First-principles data

[PBEsol] MgCu2-type ScNi2, (001) biaxial strain, ε = +1%: theoretical density = 6.760 g/cc, average nearest-neighbor distance ⟨dNN⟩ = 2.540 angstrom, min. Ni–1NN distance = 2.408 angstrom, longest Ni–X distance (X = first-shell neighbor) = 2.433 angstrom, strain perpendicular to the (001) plane = -1.110 %
[r2SCAN] NaBO2 (P21/c): theoretical density = 2.154 g/cc, average nearest-neighbor distance ⟨dNN⟩ = 1.582 angstrom, cell length a = 6.147 angstrom, lattice parameter b = 4.471 angstrom, β angle of the conventional unit cell = 108.1 °, ⟨d⟩ from the Na site to its 4 NNs = 2.290 angstrom [lab value: NaBO2 (R-3c): density = 2.46 g/cm³ (298 K)]
[PBE+D3(BJ)] Ga2B3N4P (R3m): theoretical density = 4.706 g/cc, average nearest-neighbor distance ⟨dNN⟩ = 1.706 angstrom, cell length a = 2.689 angstrom, unit-cell parameter c = 43.77 angstrom, mean first-shell distance at the Ga site = 1.884 angstrom
[PBEsol] HfTi3N4 (R-3m): theoretical density = 7.976 g/cc, average nearest-neighbor distance ⟨dNN⟩ = 2.133 angstrom, cell length a = 3.034 angstrom, unit-cell parameter c = 29.62 angstrom, ⟨d⟩ from the Ti site to its 6 NNs = 2.125 angstrom